{"formula": "Ba₃As₂P₄N₈O₆", "sg": "P-1", "xc": "HSE06", "mass per unit volume [g/cc]": 4.689, "mean nearest-neighbor separation [Å]": 1.751, "length of lattice vector a [Å]": 6.429, "b [Å]": 7.482, "lattice constant c [Å]": 7.521, "mean interatomic distance between phosphorus and its 4 nearest neighbouring atoms [Å]": 1.613}
{"formula": "HfTi₃Ga₂", "sg": "P-3m1", "xc": "MACE-MPA-0 (machine-learned potential)", "stiffness matrix element C44 [GPa]": 74.60, "ν_VRH": 0.258, "longitudinal acoustic velocity (polycrystalline average) [km s⁻¹]": 5.510, "S-wave velocity of the polycrystalline material [km s⁻¹]": 3.145, "elastic Debye temperature θD [K]": 404.8}
{"formula": "ScAlO₃", "sg": "R-3c", "xc": "r2SCAN+D3(BJ)-ATM", "remark": "without LO-TO splitting", "maximum zone-center phonon frequency (no LO-TO splitting) [cm-1]": 779}
{"formula": "C₂BrNO", "sg": "P-1", "xc": "HSE06+D3", "volume per atom [Å³ per atom]": 20.6}
{"formula": "TiSeHI", "sg": "R3m", "xc": "RPA@r2SCAN", "enthalpy of formation [eV atom⁻¹]": -0.80}
{"formula": "pyrochlore Lu2Ti2O7", "sg": "Fd-3m", "case": "+0.5% uniaxial strain along [001]", "xc": "PBEsol", "energy difference ΔE with respect to the unstrained lattice [meV/atom]": 0.263, "uniaxial stress (+ tensile, − compressive) [GPa]": 1.503}
{"formula": "SrCd2PtPb", "sg": "I4mm", "case": "on the lattice of SrMg2PtPb", "xc": "HSE06", "lowest q = 0 optical phonon frequency ν_opt (minus sign if imaginary) [cm-1]": 40.06}
{"formula": "RuAl₂", "sg": "I4/mmm", "xc": "PET-OMAD-S (machine-learned potential)", "remark": "without LO-TO splitting", "maximum zone-center phonon frequency (no LO-TO splitting) [cm-1]": 430}